Calculated properties

Within r2SCAN, YAg3P2S8 (C2/c, No. 15) is found to have an electron band mass of 0.95 mₑ.
Within r2SCAN+rVV10, Nb4H3S8 (P-6m2, No. 187) is found to have an electron band mass of 3.30 mₑ.
BaOsO5 (Imm2, No. 44) was studied in r2SCAN, where its electron band mass equals 3.90 mₑ.
Within r2SCAN+rVV10, La2Te2S (Cmc21) is found to have an electron band mass of 0.62 mₑ.
Within r2SCAN+U+rVV10, CoOs2F12 (P-1, No. 2) is found to have an electron band mass of 24.00 mₑ.
Within r2SCAN+rVV10, C16H12N6O6 (P21/c, No. 14) is found to have an electron band mass of 4.80 mₑ.
ordered Ba0.8Ca0.2H2 (R-3m, No. 166) was studied in r2SCAN, where its electron band mass equals 0.59 mₑ.
SrGeP2 (I-42d, No. 122) was studied in r2SCAN, where its electron band mass equals 0.44 mₑ.
NiFeV4O12 (C2, No. 5) was studied in r2SCAN+U, where its electron band mass equals 7.50 mₑ.
MnAlW2O8 (Pc) was studied in r2SCAN+U, where its electron band mass equals 5.30 mₑ.
K3Ag2HP4O14 (P-1) was studied in r2SCAN, where its electron band mass equals 3.30 mₑ.
K2Ge2Se5 (P21/m) was studied in r2SCAN+rVV10, where its electron band mass equals 0.59 mₑ.